Within RPA+rSE@PBEsol//r2SCAN+rVV10, HfCl$_{4}$ bound to hydroxylated bixbyite-phase In$_{2}$O$_{3}$(111), areal density of bridging OH 3.4/nm² (adsorbed without dissociation, 0.56/nm²) (remark: not checked against measurements; at best metastable, as a reacted form is lower in r2SCAN+rVV10; a bond of the surface opens) is found to have an adsorption energy (negative if bound) of -2.99 eV.

Within HSE06 on r2SCAN geometries, InGaZnO$_{4}$ (space group R3m) doped with 1.4×10²¹ cm⁻³ Hf on 11.1% of the Zn sites (crystal with separate Ga and Zn layers, neutral dopants in a periodic supercell, undoped r2SCAN lattice parameters, without SOC) (remark: this method missed its lab check) is found to have a calculated change in the band gap on doping (between the host-like band edges) of -0.116 eV.

Cr migration by the interstitial mechanism in C (Fd-3m) (path: the lowest for long-range travel, charge 0) was studied in r²SCAN (remark: a rival form or path lies close; it may have changed its form; this method missed its lab check), where its migration barrier at +1% strain under uniaxial stress along [110] in the most favourable orientation equals 3.373 eV.

Within G₀W₀@r2SCAN + r2SCAN relaxation energies, substitutional boron on the oxygen site in sinoite (Si$_{2}$ON$_{2}$) (remark: an unsure finite-size correction; the host's gap may be too narrow; not converged with the cell's size; not checked against measurements) is found to have a transition level above valence band (+3/+1) of 1.36 eV.

An O atom (neighbours Ga at 1.92 Å (which has 4 O), Ga at 1.94 Å (4 O), Zn at 2.00 Å (3 O), Zn at 2.34 Å (4 O); 2.68 Å from the defect) at an O vacancy (charge 0; the missing O was bonded to 2 In and 2 Zn; nearest metals In at 1.7 Å, Zn at 1.9 Å, In at 2.1 Å, Zn at 2.1 Å and Ga at 3.4 Å) in low-density amorphous InGaZnO$_{4}$ (5.24 g/cm³) (1 eV broadening, energies calibrated against the measured ZnO peak) was studied in r2SCAN with half a core hole (remark: such values missed their lab check; a learned potential made the glass), where its onset of the O K-edge absorption (where the cross-section reaches 0.25 Mb) equals 532.23 eV, its centroid of the O K-edge absorption (over 528 to 548 eV) equals 539.00 eV, its peak energy of the O K-edge absorption (1st of 3 peaks) equals 534.3 eV, its peak energy of the O K-edge absorption (2nd of 3 peaks) equals 539.3 eV and its peak energy of the O K-edge absorption (3rd of 3 peaks) equals 542.0 eV.

Within r²SCAN, an O atom (bonded to 2 In and 2 Zn; 3.43 Å from the defect) at interstitial H (charge -1; as a hydroxyl; nearest metals Zn at 2.7 Å, In at 2.8 Å, In at 2.8 Å, In at 2.8 Å and Zn at 2.9 Å) in amorphous phase of In-Ga-Zn-O with 5:1:3 cation stoichiometry (remark: such values missed their lab check; a learned potential made the glass; it may ionize in a larger cell; metals trap two of the electrons, and in HSE06 such forms are almost never as stable as charge +1; includes a lasting rearrangement of the glass; the sign means little, as η is near 1) is found to have a quadrupole coupling C_Q of ¹⁷O of -2.04 MHz and a field-gradient asymmetry η of 0.96.

Within TASK on r2SCAN geometries, SnO$_{2}$ (tetragonal, P42/mnm) with 3.12% Nb occupancy of the Sn site (8.6×10²⁰ cm⁻³) (periodic neutral impurities, r2SCAN lattice of the undoped host, spin-orbit coupling neglected) (remark: not checked against measurements; dopant states pin the Fermi level, so the carrier count is an estimate) is found to have a share of the conduction band edge on Nb of 0.9 % and a spin splitting of the conduction band edge (minority minus majority) of 0.020 eV.

Within CCSD(T)//ωB97X-D3(BJ), the gas-phase dissociative ionization e⁻ + ZrCl2(OH) → ZrCl(OH)⁺ + Cl + 2 e⁻ (remark: not checked against measurements) is found to have a thermochemical threshold energy at 0 K of 12.10 eV.

Within scalar-relativistic CCSD(T), a free pair of neutral fluorine and lead atoms (zero of energy at infinitely separated atoms, lowest electronic state obtained) (remark: not checked against measurements) is found to have an interaction energy (0.35 Å apart) of 3116.8 eV, an interaction energy (0.4 Å apart) of 2189.4 eV, an interaction energy (0.45 Å apart) of 1579.0 eV, an interaction energy (0.5 Å apart) of 1157.3 eV, an interaction energy (0.6 Å apart) of 646.2 eV and an interaction energy (0.7 Å apart) of 378.0 eV.

Within HSE, interstitial nitrogen in w-AlN (charge -2, spin 1/2, about Cs symmetry, nucleus: N with 3 Al at 1.77 to 1.92 Å, part of the defect, 2.08 Å from the atom with the most spin) (remark: this charge is never the stable one) is found to have a principal ¹⁴N hyperfine value (smallest in size) of 16.9 MHz, a principal ¹⁴N hyperfine value (middle in size) of 17.0 MHz, a principal ¹⁴N hyperfine value (largest in size) of 75.1 MHz and a core-polarization part of the isotropic ¹⁴N hyperfine coupling of -19.3 MHz.

Within DD-RSH-CAM, substitutional gallium on the yttrium site in rhombohedral YOF (R-3m) (remark: the host's gap may be too wide) is found to have a transition level above valence band (0/-2) of 6.42 eV and a transition level below conduction band (0/-2) of 2.10 eV.

The reaction Sc* + 3 F* + TMEDA(g) → Sc vacancy + ScF3(TMEDA)(g) (TMEDA = tetramethylethylenediamine) at a top Sc atom (originally bonded to 5 F) on ScF$_{3}$(100) surface at its five-coordinated site (1.62 nm² supercell) was studied in RPBE//r2SCAN+rVV10 (remark: not checked against measurements; the vacancy's form may be peculiar to r2SCAN+rVV10), where its overall reaction energy per atom removed equals 3.14 eV.